With r2SCAN+rVV10, we obtain for 2D SnTe (monolayer, SnS prototype) (at +4% strain along the armchair axis with the other axis held, uniform polarization reversal at fixed lattice, s is the path length over all atoms) (remark: not checked against measurements) a polar displacement of the metals along the armchair axis at s = 0.08 Å of 0.29 Å, a polar displacement of the metals along the armchair axis at s = 0.17 Å of 0.23 Å, a polar displacement of the metals along the armchair axis at s = 0.25 Å of 0.17 Å, a polar displacement of the metals along the armchair axis at s = 0.34 Å of 0.09 Å and a polar displacement of the metals along the armchair axis at s = 0.44 Å of 0.00 Å.